DFT-r2SCAN run on V_O+H near the SiO2/4H-SiC polar-face interfaces, 2.6 Å inside the amorphous SiO2 layer from interface 1, which it forms with the Si face ((0001)) of 4H-SiC (remark: one site in one model; the passivant doesn't stay bonded at the defect; not checked against measurements) finished: passivation reaction energy referenced to H2 molecules, with the Fermi level at midgap of 4H-SiC (negative = exothermic) = -0.14 eV
DFT-HSE06 run on S on Si's site with added H near the interface of pseudomorphic Si0.75Ge0.25 on Si(001), 3.4 Å on the silicon side of interface no. 1 (remark: one site in one model; not checked against measurements) finished: defect passivation energy with a reservoir of H2 molecules and a mid-gap Fermi level in Si0.75Ge0.25 (negative for an exothermic reaction) = -0.28 eV